Simulation summary

Crystal	Symmetry	Theory	Remark	Alloy formation enthalpy from the C2/m parent compounds MgBi2O4 and MgAs2O4 [meV atom⁻¹]
MgBiAsO4	Cm	MACE-MPA-0 (machine-learned potential)	doubtful: the cell and its end members may not have kept one structure	20.34